Simulation summary

| Formula | Case | Functional | Result |
|---|---|---|---|
| transition state of the gas-phase ligand exchange Mo(N(CH3)2)4 + AlH3 → MoH(N(CH3)2)3 + AlH2(N(CH3)2) | singlet path, step 2 of 2 | ωB97X-D3(BJ) | r(Al–N) for the bond made in the reaction 1.89 Å; Al-N Mayer bond order (bond formed by the reaction) 0.71 |
| first transition state in the aqueous cleavage of the Al-N bond of Al(NH2)2(NH3)-NHAl(NH2)2(NH3) (a cluster model of AlN) by H2O2 (keeping its O-O bond) | 3 further explicit waters, etchant at 1 mol/L, a path on which the metal first binds the new group; at this point: Al-O forms | B3LYP-D4/C-PCM | interatomic distance r(Al-N) for the bond to the departing group 1.972 Å; magnitude of the unstable-mode frequency 99 1/cm; d(Al–O) of the forming bond 2.922 Å; angle θ between the incipient bond and the bond to the leaving group (LG) 90 ° |
| the transition state of the gas-phase ligand exchange Ti(N(CH3)2)3Cp + Al(CH3)3 → Ti(N(CH3)2)2(CH3)Cp + Al(N(CH3)2)(CH3)2 | singlet path | ωB97X-D3(BJ) | bond-forming Al···N distance 1.86 Å; Mayer bond order of the developing aluminum–nitrogen bond 0.77 |